Formula, Symmetry, Case, Theory, Remark, Result
La_Hf substitutional defect in the Ti3AlC(001)/m-HfO2(001)/Ti3AlC(001) heterostructure, -, "2.8 Å from the electrode's outer plane at interface 1, at a site bonded to 6 O, 7.5×10¹³ per cm²", LAK, one site in one model, number of Bader electrons that the electrode gains from the defect -0.07; Bader charge of the La atom 2.09 e
tetragonal Au2Be, "I4/mmm, tetragonal", "Fuchs–Sondheimer p = 0, no grain-boundary scattering, averaged over orientations", r2SCAN+SOC + a Boltzmann size-effect model, not checked against measurements; its bulk resistivity comes from a calculation that missed its lab check, square-wire resistivity at 295 K (5 nm wide) 27.5 μΩ cm; square-wire resistivity at 295 K (10 nm wide) 18.5 μΩ cm; square-wire resistivity at 295 K (20 nm wide) 13.9 μΩ cm; square-wire resistivity at 295 K (50 nm wide) 11.3 μΩ cm
"Al adatom on free-standing 1H-WSe2 monolayer with a WSe_3 vacancy cut from the upper face, one W removed with three of its Se neighbours", -, -, rev-vdW-DF2 on r2SCAN+rVV10 geometries, "not checked against measurements; a trap on the path costs more to leave; from below, a trap on the path costs more to leave; leaving the opening costs more", barrier to pass through the sheet from where it lands (from above) 0.10 eV; barrier to pass through the sheet from where it lands (from below) 0.89 eV
amorphous Al2O3 with an OH coverage of 7.2 nm⁻², -, "etch step HCl(g) → Cl (held as an anion, near the surface but with no covalent bond to it) + H (on 1 OH) (HCl splitting its H-Cl bond, starting over Al and O), surface unit cell of 1.11 nm²", rev-vdW-DF2//r2SCAN+rVV10, "not checked against measurements; one patch of a glass that a learned potential made; the surface is metastable, as it has a lower form", adsorption energy before reaction (negative if bound) -0.48 eV; reaction energy (from the separated reactants to the product) -1.10 eV
bare W(110) surface, -, "reaction [C4H10O3P]* + MoCl5 → Cl* + [C4H10O3P]MoCl4* at a full inhibitor layer of butylphosphonic acid (bound by BuPO3H2 → PC4H10O3* + ½ H2; 5.4 per nm²), less one molecule per cell,, 1.48 nm² surface unit cell", rev-vdW-DF2//r2SCAN+rVV10, not checked against measurements; the reference layer relaxed to a lower form, reaction energy (from the separated reactants to the adsorbed products) -2.27 eV
rutile TiO2 with 2 Al for Ti and 1 O vacancy in 16 formula units, -, "lowest arrangement found, (100) film at +1% biaxial strain, space group P1, the ideal rutile cell's axes, single domain at 0 K and fixed strain", r2SCAN+rVV10 with PBEsol's Born charges and ε∞, "this method missed its lab check; the rutile cell can't hold a distortion that may lower it; the cell is polar, so this may be a frozen ferroelectric's response; r2SCAN+rVV10 missed a lab check of how strain shifts anatase's soft mode; undoped rutile TiO2 comes out much too soft", "polarization induced by 1 MV/cm (normal to the film, in the softer sense) 8.38 μC/cm²; energy density stored at 1 MV/cm (normal to the film, in the softer sense) 4.11 J/cm³"
gas-phase reaction MnCp(CO)2(NCMe) → MnCp(CO)(NCMe) + CO, -, NCMe: acetonitrile, PBE0-D3(BJ), -, Mn-C distance to the leaving ligand in the reactant 1.768 Å; total Wiberg-Mayer bond order to the leaving ligand 1.08; relaxed force constant of the bond that breaks 332 N/m; Bader charge on the leaving ligand in the reactant -0.30 e; electronic dissociation energy to unrelaxed fragments 215 kJ/mol
non-crystalline SiO2 with 1 mol of OH per 6 mol of Si (simulation cell Si36O75H6), -, "reaction Si-OH + HCl → Si-Cl + H2O of one molecule with one Si-OH bond, at one 1.62 Å bond picked as typical, with the attacked Si bonded to 4 O, and the leaving O to 1 H and 1 Si at an angle of 114° to the bond, with the molecule beside it, before it reacts", r2SCAN+rVV10, the glass is a bond-switching model, distance from the attacked Si to the leaving O 1.64 Å; distance from the attacked Si to the molecule's Cl 3.80 Å; distance from the molecule's Cl to the transferred H 1.33 Å; distance from the leaving O to the transferred H 1.70 Å
rhombohedral NaSnS2, "R-3m, rhombohedral", after r2SCAN structural relaxation, HSE, the lattice has imaginary phonons at 295 K in one or more functionals, ballistic conductance per area (across the (0001) plane) 0.249 ×10¹⁵ S/m²; ballistic conductance per area (across the (10-10) plane) 0.410 ×10¹⁵ S/m²; ballistic conductance per area (across the (11-20) plane) 0.414 ×10¹⁵ S/m²; ballistic conductance per area (across the (10-11) plane) 0.404 ×10¹⁵ S/m²
a-SiBCN containing 8 at.% H (Si28B24N54C8H10 cell), -, "reaction Si-C + H2O → Si-OH + H-C of one molecule with one Si-C bond, one site picked for a low-lying TS, d(Si–C) = 1.93 Å, attacked Si bound to 3 N + 1 C, leaving C to 2 B + 2 Si, ∠Si–C–X = 95°, 112°, 129°", rev-vdW-DF2 on r2SCAN+rVV10 geometries, the same calculation in r2SCAN+rVV10 missed its lab check on reaction energies; the glass is a bond-switching model; this glass's gap and easiest reactions may be those of defects, "reaction energy (from the free gas and the empty glass, negative if favourable) -0.92 eV"
an isolated pair of neutral F and Ti atoms, -, "lowest electronic state found, classical scattering by the repulsive part of the potential, Ti striking F at rest, by laboratory energy", scalar-relativistic r2SCAN, not checked against measurements, nuclear stopping cross section (at 352 eV) 309 eV Å²; nuclear stopping cross section (at 1056 eV) 538 eV Å²; nuclear stopping cross section (at 3520 eV) 880 eV Å²; nuclear stopping cross section (at 10559 eV) 1090 eV Å²
rocksalt magnesium monoxide, -, "N dopant on an O site (N(O)), +1 charge state, S = 1, nearly D3d", PBEsol on HSE06 geometries, -, net spin on all the Mg atoms 0.06 electrons; net spin on all the N atoms 1.28 electrons; net spin on all the O atoms 0.65 electrons